DFT results

When tetragonal CoIrW2 (space group P4/mmm) is calculated with HSEsol, the density of states within about 0.4 eV of the Fermi level is 0.362 states/eV per atom.

When a neutral Ca vacancy (next to 8 Ca and 6 In) in rhombohedral In3Ca4 (space group R-3) (28-atom cell) is calculated with HISS, the density of states within about 0.4 eV of the Fermi level is 0.435 states/eV per atom.

When Ti2CoCu2 (space group I4/mmm) is calculated with WC, the density of states within about 0.4 eV of the Fermi level is 1.011 states/eV per atom.

When monoclinic Sc5SiS5 (space group C2/m) is calculated with HSE06, the density of states within about 0.4 eV of the Fermi level is 0.179 states/eV per atom.

We ran BEEF-vdW on NbV3Cu8 (space group C2/m) and found that its density of states within about 0.4 eV of the Fermi level is 0.859 states/eV per atom and its energy of mixing from NbCu2 and VCu2 in the Immm structure is 0.763 meV/atom.

We ran HSE06 on Ge incorporated on the Ga sublattice in tetragonal GaRhLa (space group P4/nmm) (1 in 8) and found that its density of states within about 0.4 eV of the Fermi level is 0.543 states/eV per atom.

We ran N12 on a neutral Ni vacancy in tetragonal NiCoZr4 (space group I422) (24-atom cell) and found that its density of states within about 0.4 eV of the Fermi level is 1.317 states/eV per atom.

We ran GGA-PBEsol on hexagonal InMg3 (space group P6_3/mmc) and found that its density of states within about 0.4 eV of the Fermi level is 0.423 states/eV per atom.

When trigonal Al2Ga4Ag2Mg3 (space group P-3m1) is calculated with r2SCAN+rVV10, the density of states within about 0.4 eV of the Fermi level is 0.263 states/eV per atom.

We ran BLYP on Ba incorporated on the Sr sublattice in cubic Ir4YSr (space group F-43m) (1 in 4) and found that its density of states within about 0.4 eV of the Fermi level is 0.775 states/eV per atom.

When Ti substituting for Nb in Nb3Rh (space group Pm-3n) (1 in 24) is calculated with r²SCAN, the density of states within about 0.4 eV of the Fermi level is 0.788 states/eV per atom.

We ran r2SCAN+rVV10 on trigonal In3Pt2RhLa3 (space group P31m) and found that its density of states within about 0.4 eV of the Fermi level is 0.672 states/eV per atom.